Calculated properties

Crystal, Symmetry, Case, Method, Remark, Result
a-In–Ga–Zn–O with cation ratio In:Ga:Zn = 3:1:2, -, "Ga atom (bonded to 4 O; 3.60 Å from the defect) at an O vacancy (charge 0; the missing O was bonded to 2 In, 1 Ga and 1 Zn; nearest metals In at 1.7 Å, Ga at 1.8 Å, In at 2.7 Å, Zn at 2.7 Å and Ga at 3.6 Å)", HSE06 on r2SCAN geometries, such values missed their lab check; a learned potential made the glass, ⁷¹Ga QCC (C_Q) 21.8 MHz
non-crystalline In-Ga oxide of metal composition In:Ga = 1:5, -, metal atom (of those within 4 Å) whose 1s level changes most at an O vacancy (charge +2), LAK ΔSCF on r2SCAN geometries, "not checked against measurements; a learned potential made the glass; without the cell's charged background, about 0.2 eV higher per unit of positive charge; some sites include a lasting rearrangement of the glass", "average Ga 2p chemical shift at 32 gallium sites from the mean gallium binding energy in the defect-free film 0.40 eV; lowest Ga 2p binding energy shift among 32 Ga sites with respect to the Ga average in the defect-free film -0.78 eV; shift in Ga 2p core-electron binding energy (ΔCEBE) from the Ga average of the film without defects, maximum of 32 gallium sites 1.08 eV; Ga 2p ⟨ΔE_b⟩ over the 28 sites with bonds to 4 O (zero at the mean Ga binding energy of the film without defects) 0.47 eV; Ga 2p ⟨ΔE_b⟩ over the 4 sites with bonds to 5 O (zero at the mean Ga binding energy of the film without defects) -0.11 eV"
short-circuited TiN(111)/ZrO2(001)/TiN(111) capacitor with a polar Pca2_1 film and Ti-terminated electrodes, -, "8 cation planes thick, rock-salt TiN strained to fit the film, abrupt single-domain model, polarization counted from cubic fluorite, with 1 O removed for each outermost cation at its top interface, polarized toward the top interface", PBEsol with a finer k-mesh on r2SCAN+rVV10 geometries, "the same calculation in HSE06 missed its lab check; a band edge is near the Fermi level in r2SCAN+rVV10, so carriers may spill into the film; electrons in the film probably pin an interface's barrier; the film became distorted at an interface", Φ_n (P pointing away from the interface) 0.74 eV; electron injection barrier at the electrode to which the polarization points 0.16 eV; hole SBH at the interface on the tail side of the polarization vector 3.12 eV; Φ_p (P pointing toward the interface) 3.70 eV
4H-SiC, P63mc, "nearest-neighbor S_C–V_Si pair, hk configuration, C(h) and Si(k) sites, total magnetic moment 2 μ_B for q = 0 and 1 μ_B for q = -1", r2SCAN, "the spin is unsure; such barriers missed their lab check, and real ones can be far lower", "Marcus barrier for conduction-band electron capture by the 0 charge state 0.63 eV; non-radiative hole-capture barrier by Marcus theory, starting from charge state -1 1.31 eV"
hydrogen-passivated Ge(100)-2×1 surface with a single H on every dimer atom, -, "C atom (in C2H6In; bonded to 3 H and In; one of 2 alike) of the adsorbed product of the step Ge-H* + InMe3 → Ge-InMe2* + CH4, adsorbed at a surface density of 0.78 × 10¹⁴ per cm²", HSE06 ΔSCF on r2SCAN+rVV10 geometries, "its lab check passed, but had no case like this; the product may have lower forms", "C 1s core-level binding energy (CLBE, from the surface's pre-adsorption vacuum level, aligned to one measured peak) 288.28 eV"
wurtzite GaN, P63mc, "Be on Ga's site next to Zn on Ga's site, net spin 0 μB at charge 0 and 1 μB at charge -1", HISS, one charge is never the lowest (negative U); a lower electronic state was found; one vibration describes it poorly; from an extrapolated curve; such values missed their lab check, "electron–phonon coupling strength (Huang–Rhys factor) in charge state -1, from the geometry of charge state 0 74"
reaction 2 Ni(CH2CHCH2)Cp(g) + 6 Al(CH3)2Cl(g) → Ni2Al3(s) + 3 Al(CH3)Cl2(g) + 7 C2H2(g) + 11 CH3(g), -, -, r2SCAN+rVV10//rev-vdW-DF2, "this method missed its lab check, putting depositions too far uphill", "ΔE_rxn (electronic) 29.22 eV; Gibbs reaction energy at 200 °C, all gases at 1 bar each 18.58 eV; Gibbs reaction energy at 300 °C, all gases at 1 bar each 16.70 eV; Gibbs reaction energy at 400 °C, all gases at 1 bar each 14.81 eV"
ZnO, P63mc, "Zn vacancy at the perfect basal screw dislocation, Burgers vector 1/3⟨11-20⟩, line along ⟨11-20⟩, core structure: shuffle set, in the middle of a six-membered ring, one defect per 12.9 Å of line", r2SCAN, this method missed its lab check in Si, "defect–dislocation binding energy for q = -2, positive for attraction 0.94 eV; defect–dislocation binding energy for q = 0, positive for attraction 0.90 eV; defect–dislocation binding energy for q = -1, positive for attraction 0.90 eV"
ordered Hf0.5Zr0.5O2, Pc, "nearest-neighbor Y_Zr–V_O pair, polar orthorhombic phase, Hf and Zr in alternate (001) planes, charge +2, spin 1/2, on the O site with 1 Hf and 2 Zr at a mean 2.11 Å, about C1 symmetry, nucleus: Hf with 7 O at 2.05 to 2.22 Å, 2.14 Å from the atom with the most spin", HSE06, -, spin-up minus spin-down electron count in the atom's Voronoi cell -0.020 electrons; N_s↑ − N_s↓ in the atom's PAW sphere -0.001 electrons; integrated p spin density inside the atomic PAW sphere -0.001 electrons; N_d↑ − N_d↓ in the atom's PAW sphere -0.020 electrons
vacant S site near the amorphous Al2O3/monolayer MoS2 interface, -, "located in the single layer of MoS2, 1.5 Å off interface #1", TASK, one site in one model; a broken-symmetry spin state; the same calculation in HSE06 missed its lab check, "E_t − E_V (0/-1, ML MoS2) 1.44 eV"
non-crystalline In-Zn oxide of metal composition In:Zn = 5:1, -, "O atom (bonded to 4 In; 3.75 Å from the defect) at interstitial H (charge +1; as a hydroxyl; nearest metals In at 2.4 Å, In at 2.6 Å, Zn at 2.8 Å, In at 2.8 Å and In at 2.8 Å)", r2SCAN, "not checked against measurements; a learned potential made the glass; without the cell's charged background, about 0.2 eV higher per unit of positive charge; with the core hole its sign may differ", initial-state O 1s core-level binding energy shift relative to the O average in the defect-free film 0.23 eV; initial-state chemical shift of the O 1s XPS binding energy from the same atom's defect-free value 0.25 eV
amorphous In-Ga oxide (In:Ga = 2:1), -, "O atom (bonded to 3 In; 3.87 Å from the defect) at an O vacancy (charge +2; the missing O was bonded to 2 In and 1 Ga; nearest metals Ga at 2.6 Å, In at 2.6 Å, In at 2.8 Å, In at 3.2 Å and In at 3.4 Å)", r2SCAN, such values missed their lab check; a learned potential made the glass; includes a lasting rearrangement of the glass, ¹⁷O quadrupole coupling constant (C_Q) 6.13 MHz; EFG asymmetry parameter η 0.28
N-doped Σ17(530)[001] symmetric tilt grain boundary in bcc W, -, 1.14 solutes per nm² of boundary, RPBE, the same calculation in r2SCAN missed its lab check, "minimum segregation energy over all sites, relative to the most stable bulk W site (negative if bound) -2.37 eV"
gas-phase dissociative electron attachment e⁻ + SbH(tBu)2 → SbH(tBu) + tBu⁻, -, -, r2SCAN-D4//ωB97X-D3(BJ), not checked against measurements, minimum energy thermochemically required for the reaction at 0 K 1.95 eV
a-In–Ga–Zn–O with cation ratio In:Ga:Zn = 2:2:1, -, "O atom (of a hydroxyl; neighbours Ga at 1.83 Å (which has 4 O), In at 2.18 Å (5 O); H at 0.986 Å; 0.99 Å from the defect) at interstitial H (charge +1; as a hydroxyl; nearest metals Ga at 2.3 Å, Ga at 2.5 Å, Zn at 2.6 Å, In at 2.7 Å and Zn at 3.2 Å)", LAK with a full core hole on r2SCAN geometries, such values missed their lab check; a learned potential made the glass, O K-edge XAS onset shift vs. the same atom in the defect-free structure 1.18 eV; O K-edge XAS spectral centroid relative to that of the same atom in the absence of the defect 0.85 eV
porous low-k organosilicate glass (SiCOH) with two methyl groups per three Si atoms (simulated as Si27C18O45H54), -, "reaction Si-CH3 + CH3OH → Si-OCH3 + CH4 of one molecule with one Si-CH3 bond, one representative site, d(Si–C) = 1.83 Å, attacked Si bound to 3 O + 1 C, leaving C to 3 H + 1 Si, ∠Si–C–X = 110°, 110°, 112°", rev-vdW-DF2 on r2SCAN+rVV10 geometries, not checked against measurements; the glass is a bond-switching model, encounter complex energy relative to the infinitely separated molecule and glass -0.48 eV
Si, -, "nearest-neighbor Te_Si–Zn_Si pair, charge +1, spin 1/2, about Cs symmetry, nucleus: Te with 3 Si at 2.58 to 2.59 Å and 1 Zn at 2.69 Å, part of the defect, 3.94 Å from the atom with the most spin", HSE06, probably depends on the cell's size; the isotropic part lacks core polarization; in a test radical the isotropic part was over 25% off the all-electron value, isotropic ¹²⁵Te hyperfine coupling a 52.3 MHz; anisotropic ¹²⁵Te hyperfine constant b (A∥ = a + 2b) -5.96 MHz
non-crystalline In-Zn oxide of metal composition In:Zn = 1:5, -, "O atom (bonded to 4 Zn at 1.92 to 1.98 Å), melt-quench model no. 6, without defects", r2SCAN, "such values missed their lab check; a learned potential made the glass; the sign means little, as η is near 1", ¹⁷O quadrupole coupling constant (C_Q) -2.17 MHz; EFG asymmetry parameter η 0.95
monoclinic HfO2, -, "W_i, spin state with total moment 1 μB for defect charge +5 and 0 μB for defect charge +4", HISS, the spin is unsure; an unsure charge correction; the host also self-traps holes; such values missed their lab check, FWHM at 0 K of the luminescence from hole capture by a centre of charge +4 0.50 eV
reaction of [TiO(OH)4]²⁻ with C2H5NO2 in water to give [TiO(C2H3NO2)(OH)2]²⁻ plus 2 H2O, -, "ligand, in any protonation state: acetohydroxamate", r2SCAN-D4/SMD//B3LYP-D4 with 12 explicit outer waters, "not checked against measurements, and ωB97M-V/SMD's mean absolute error on binding constants is 2.5 log units", log10 equilibrium constant (25 °C) 7.3
Lu/F co-substituted rutile TiO2 (1 Ti-site Lu and 1 O-site F per 16 f.u.), -, "energetically most favorable arrangement found, stress-free monoclinic cell (Cm), referred to ideal rutile axes with a ≤ b", PBEsol, not checked against measurements; the rutile cell can't hold a distortion that may lower it, lattice parameter a 4.621 Å; unit-cell edge length b 4.621 Å; c-axis length 2.967 Å; volume per f.u. 31.69 Å^3; maximum deviation from 90° of the angles between lattice vectors 0.3 °
Cu2O, Pn-3m, "Na on Cu's site next to Zn on Cu's site, charge -1, atom: O with 3 Cu at 1.84 to 1.91 Å, 1 Zn at 2.05 Å and 1 Na at 2.48 Å, 2.1 Å from the defect", HSE06 ΔSCF on r2SCAN geometries, such values missed their lab check, O 1s binding energy shift with respect to the pristine bulk -1.17 eV
"Ti-O bond breaking by acid hydrolysis (H3O⁺, aqueous) in the Ti(OH)3-OTi(OH)3 cluster model of TiO2", -, "3 more waters included explicitly, 1 mol dm⁻³ etchant, proceeds by hydrolysis", LC-ωPBE-D3(BJ)/SMD//B3LYP-D4, "this method missed its lab check; includes the metal's uptake of water; the metal may hold too few waters; forms with a further bridge, which can be much lower, were left out", Gibbs energy change ΔG for forming the prereaction complex from the separated reactants at 25 °C -8.5 kJ/mol; relative Gibbs free energy of the Ti–O cleavage TS at 25 °C (separated reactants = 0) 24.3 kJ/mol; ΔG of the product complex vs. separated reactants (25 °C) 13.7 kJ/mol
clean zincblende ZnS(110), -, "etch step CH3F(g) → CH3 (on 1 S) + F (on 1 Zn) (CH3F breaking its C-F bond), 1.22 nm² surface cell", rev-vdW-DF2//r2SCAN+rVV10, not checked against measurements, "E(TS) − E(adsorbed state) 1.06 eV; transition state energy with respect to the separated reactants 0.69 eV; E_b,rev 1.04 eV; largest cumulative energy rise between any state and a later one on the reaction pathway 1.06 eV"
the gas-phase dissociative ionization e⁻ + Zr(OMe)4(NHMe2) → Zr(OMe)4⁺ + HNMe2 + 2 e⁻, -, -, r2SCAN-D4//ωB97X-D3(BJ), not checked against measurements, minimum energy thermochemically required for the reaction at 0 K 9.36 eV
Si vacancy near the interface in a HfO2/SiO2/Si(001) stack, -, "SiO2/Si(001) interface 1 at the upper face of the Si, 4.4 Å deep in Si, site with Si coordination number 4", HSE06, one site in one model; a metastable level; the defect moves or rebonds away from this site; a nearby site is lower; a lower state of another sort isn't counted; not converged with the cell's size; this method missed its lab check; includes rebonding, vertical CTL (+2 → +1) referenced to the Si VBM 0.02 eV; ΔQ between the relaxed geometries of charge states +2 and +1 18.5 amu^½ Å
"HNMe2 adsorbed on GaAs(110), with one OH on each top Ga and one H on each top As", -, "coverage 0.74 per nm², reacted: C2H8N (with H from the surface, unbound)", rev-vdW-DF2//r2SCAN+rVV10, "not checked against measurements; the surface is metastable, as it has a lower form; other products may be lower", "reactive chemisorption energy, gas-phase reference (negative = exothermic) -1.67 eV"
otherwise H-covered diamond(001)-2×1, -, "reaction NH2* → NH* + H* (decomposition of an adsorbed fragment; the group's H moves to a surface C atom that is bonded to its site) at the two atoms of one dimer (C-NH2 and bare C), 1.01 nm² cell", rev-vdW-DF2//r2SCAN+rVV10, not checked against measurements, reaction energy -0.33 eV
single Co adatom on the Ta(110) surface whose outermost layer is one-quarter Mo, -, -, transition-state theory on r2SCAN+rVV10, "not checked against measurements; functionals disagree on its spin; the added element's arrangement is assumed; the prefactor is assumed, and may be tenfold off", "k_ex per path, adatom ↔ surface atom (T = 25 °C) 3.8e-10 s⁻¹; k_ex per path, adatom ↔ surface atom (T = 100 °C) 9.5e-06 s⁻¹; k_ex per path, adatom ↔ surface atom (T = 250 °C) 0.97 s⁻¹; k_ex per path, adatom ↔ surface atom (T = 400 °C) 580 s⁻¹"
beta-Ga2O3, C2/m, "Ca on Ga's site next to Hf on Ga's site, charge +1, spin 1/2, on the Ga site with 6 O at a mean 2.00 Å and the Ga site with 6 O at a mean 2.00 Å, about C1 symmetry, nucleus: Ca with 6 O at 2.15 to 2.31 Å, part of the defect, 2.29 Å from the atom with the most spin", PBEsol on HSE06 geometries, -, calcium-43 NQCC -2.91 MHz; spin-up minus spin-down electron count in the atom's Voronoi cell -0.002 electrons
Au, Fm-3m, "unsupported 0.71-nm-thick nanosheet with (111) faces, made, slab of 3 atomic layers, ordered Cl adlayer (6.8 atoms/nm²) on the top surface, 300 K, transport along [1-21]", RPBE on rescaled r2SCAN geometries, not checked against measurements; the adsorbed atoms are so close that they probably repel and overlap, ballistic conductance normalised to width 7.11 G₀/nm; area-specific ballistic conductance G_bal/A 0.757 ×10¹⁵ S/m²; specific ballistic conductance (G/A) divided by its bulk value 0.906; conductivity relative to bulk at the same constant relaxation time 0.678; ballistic conductance normalized to the clean-film value in the same crystallographic direction 0.873
anatase TiO2, I41/amd, "Co_Ti, charge 0, spin 1/2, about C2v symmetry, nucleus: O with 1 Co at 1.88 Å and 2 Ti at 1.94 to 2.00 Å, 1.88 Å from the atom with the most spin, mean of 2 alike", r2SCAN on HSE06 geometries, "a lower, rearranged state exists; in a test radical the isotropic part was over 25% off the all-electron value", a_iso(¹⁷O) -9.91 MHz; ¹⁷O anisotropic HFCC A_aniso (A∥ = A_iso + 2A_aniso) -7.38 MHz